| Compound | Space group | Case | Functional | Remark | Shortest Ga-N bond (at the N core) [Å] | Longest Ga-N bond (at the N core) [Å] | N-N bond length (at the N core) [Å] |
|---|---|---|---|---|---|---|---|
| GaN | P63mc | Frank–Shockley partial, Burgers vector 1/6⟨2-203⟩, line along ⟨11-20⟩, fault plane (0001), core structure: 5/7 ring, with every atom fourfold, dipole array with cores 16 Å apart | r²SCAN | not checked against measurements | 1.86 | 2.09 | 1.53 |